single Au adatom on Cu(111) with both in-plane lattice constants reduced by 1.5% by transition-state theory on r2SCAN+rVV10 (remark: not checked against measurements; only a scale, as the barrier is under 3 kT) -> hopping rate per path in the easiest direction at 25 °C 1.4e+11 s⁻¹, hopping rate per path in the easiest direction at 100 °C 2.2e+11 s⁻¹, hopping rate per path in the easiest direction at 250 °C 3.5e+11 s⁻¹, hopping rate per path in the easiest direction at 400 °C 4.5e+11 s⁻¹
elementary step HI_ad → H_ad + I_ad on the Ir(111) surface in the presence of 7.8 coadsorbed CO per nm², in-plane cell area 1.03 nm² by optB88-vdW//rev-vdW-DF2 (remark: the same calculation in rev-vdW-DF2 missed its lab check on clean surfaces' barriers; the layer rearranges into a higher form than its reference, and a lower one may exist; any barrier to entering the layer is left out; the saddle is mainly another motion than the bond's breaking) -> transition-state energy referenced to the vapour-phase reactant -0.25 eV
polar orthorhombic (Pca21) ZrO2 with Zn on 3.12% of the cation sites and compensating vacancies on 1.56% of the O sites, (111) film at +2% biaxial strain, one quasi-random Zr31ZnO63 cell, uniform polarization reversal with oxygen crossing the cation planes, through Pbcm by DFT (r2SCAN) (remark: not checked against measurements) -> energy barrier to polarisation reversal, ΔEb 149.8 meV per formula unit, total energy change on polarization reversal with the dopant configuration frozen -2.3 meV per formula unit, half the switched polarization along c 72.1 μC/cm²
polar Pca2_1 ZrO2(111) slab between the (0001) faces of two ruthenium electrodes shorted together, 6 cation planes thick, hcp Ru strained to fit the film, abrupt single-domain model, polarization counted from cubic fluorite, with 1/2 O removed and 1/2 F added for each outermost cation at its top interface, polarized toward the top interface by RPBE on r2SCAN+rVV10 geometries (remark: not checked against measurements; includes any change in the interface's reconstruction) -> energy change from the stoichiometric interface (relative to O2 and F2 at 0 K, uncorrected) -0.15 eV per O replaced
SiO2 on fully strained Si0.75Ge0.25(110) (a∥ = a_Si), Si dangling bond (backed by three Si, a centre of the Pb family) near the interface, 0.7 Å into the Si0.75Ge0.25 from interface 2, total charge 0, reaction: Si-H + H′2 → Si-H′ + HH′ by r2SCAN+rVV10 (remark: one path at one site in one model; the same calculation in HSE06 missed its lab check) -> EIS − [E(neutral passivated site) + E(H2, gas)] 0.50 eV, energy of the transition state with respect to a lone neutral passivated site and a free H2 molecule 2.89 eV, final-state energy relative to the isolated neutral passivated site and gas-phase H2 0.50 eV
Si2CN4 (space group Aea2), Pt on C's site by r2SCAN with HSE06 band edges (remark: spin-orbit coupling matters here, and is left out; less sure for a partly filled d or f shell; the host's gap may be too narrow) -> transition level ε(0/-1) measured from the VBM 3.29 eV, transition level ε(0/-1) measured down from the CBM 2.48 eV, transition level ε(-1/-2) measured from the VBM 4.00 eV, transition level ε(-1/-2) measured down from the CBM 1.77 eV
2H-MoS2, C(S)-C(S) complex, 2H phase, experimental lattice parameters, charge state -1, D3h symmetry by hybrid DFT (HSE06) -> bond length r(C–C) in the defect center 1.665 angstrom
CH3C(CH)OH adsorbed on the Al-terminated NiAl(100) surface by rev-vdW-DF2 (remark: this method missed its lab check; some starts fell apart, so it may be short-lived) -> energy of formation from CH4(g), H2O(g) and H2(g) 2.03 eV
hexagonal La2O3 (space group P-3m1), Ge on La's site next to interstitial O, in its lowest form at each charge by DD-r2SCAN (remark: the pair may not be bound; not checked against measurements) -> lowest principal value of the elastic dipole tensor for q = +1, EF = E_VBM (positive = expansive) -12.5 eV, intermediate principal value of the force dipole tensor (elastic dipole, positive for dilation of the crystal) in the +1 charge state, EF at the valence band top -5.8 eV, largest principal value of the elastic dipole tensor in charge state +1 with the Fermi level at the VBM (positive for lattice expansion) 5.3 eV
zincite (zinc oxide), substitutional Tc impurity at the Zn site, charge +3, spin 1, about C3v symmetry, nucleus: O with 3 Zn at 1.97 Å and 1 Tc at 2.11 Å, 2.11 Å from the atom with the most spin by PBEsol on HSE06 geometries -> isotropic hyperfine interaction with the oxygen-17 nucleus 1.97 MHz, electron–nuclear dipolar coupling constant T for ¹⁷O (A∥ = A_iso + 2T) 0.96 MHz, nuclear quadrupole coupling constant of ¹⁷O -0.60 MHz, spin density integrated over the atom's Voronoi cell 0.022 electrons
clean Si(001)-(2×1), reaction InCl3(g) → InCl2* + Cl* (dissociative adsorption; the two halves go to neighbouring atoms of two dimers in one row) at whichever two nearby dimer atoms give the lowest path (bare Si and bare Si), A = 2.36 nm² per surface cell by HSE06-D3(BJ)//r2SCAN+rVV10 (remark: r2SCAN+rVV10 missed its lab check on barriers; a barrierless path may exist; a higher saddle may lie on the way; a lower path may exist; a state with two lone dangling bonds may have a lower, spin-polarized form; other bonds change too; the saddle covers only a later part of the step; the saddle may be that of another motion) -> apparent activation energy (TS relative to the separated reactants) -3.50 eV, maximum uphill energy along the reaction pathway, from any state to any later one 0.01 eV
CO adsorbed on Al/Cu-terminated η2-CuAl(001) (axes b < c < a) by detailed balance with unit sticking on optB88-vdW//rev-vdW-DF2 (remark: the same calculation in rev-vdW-DF2 missed its lab check on binding energies) -> common logarithm of the desorption rate coefficient k_des in s⁻¹ at 200 °C 7.3, common logarithm of the desorption rate coefficient k_des in s⁻¹ at 300 °C 8.7, common logarithm of the desorption rate coefficient k_des in s⁻¹ at 400 °C 9.6